Calculated properties

Formula  Space group  Case  Theory  Result
C₁₈H₁₀CuN₄O₄  P1̄  (011̄) surface, terminated by H (out of CuCONH) over CH, CH (out of C₂H), C (out of C₂H), N, C, CuCON (out of CuCONH) and C, from the bulk band edges  HSE  electron affinity 2.94 eV
O₁₁Se₂V₂  C2/c  S incorporated on the O sublattice (S_O), at (0.1, 0.11, 0.62), Wyckoff 8f  HSE  transition level above valence band (+4/+2) 1.27 eV; transition level below conduction band (+4/+2) 2.47 eV; transition level above valence band (+2/0) 1.97 eV; transition level below conduction band (+2/0) 1.76 eV
chalcopyrite AgInS2  I-42d  Sr on Ag's site, in the growth that favours it most  r²SCAN with HSE06 band edges  formation energy with Fermi level at valence band top (charge +1) 0.03 eV; formation energy with Fermi level at valence band top (charge 0) 1.47 eV
CoNa₃O₃  P1̄  (100) surface, terminated by Na over Na and 2 O, from the bulk band edges  r²SCAN+U  electron affinity 0.79 eV
sarcopside-type Ni₃O₈P₂  -  (101) surface, terminated by 2 O over P, from the bulk band edges  r²SCAN+U  ionization potential 8.45 eV
C₂₄H₂₂Na₂O₁₂P₄  P1̄  (001) surface, terminated by Na over O, from the bulk band edges  r²SCAN+rVV10  electron affinity 2.61 eV
Ca₂Ge₃O₈  C2/m  Sb incorporated on the Ge sublattice (Sb_Ge), 4h site at (0, 0.26, 0.5), under the most favorable growth conditions for the defect  r²SCAN with HSE06 band edges  formation energy with Fermi level at valence band top (charge +1) -2.61 eV; formation energy with Fermi level at valence band top (charge -1) 5.59 eV
LaPdIn5  P4/mmm  (100) surface, ending in 3 In over LaPdIn2  r²SCAN  work function 4.22 eV
CCsN₆O₂  P2₁/c  (010) surface, terminated by O over CsN  r²SCAN  surface energy 0.09 J/m2
AlBr₄Cu  P4̄2c  native Cu interstitial (Cuᵢ)  r²SCAN+rVV10 with HSE06 band edges  transition level above valence band (+1/-1) 2.64 eV; transition level below conduction band (+1/-1) 1.34 eV
F₆PbZr  Cmme  (001) surface, terminated by Pb over 4 F  r²SCAN  tensile surface stress averaged over directions 0.7 N/m
ordered GaSb₀.₂₅As₀.₇₅  P4̄3m  (210) surface, terminated by half a plane of SbAs over Ga  r²SCAN+rVV10  surface energy 1.08 J/m2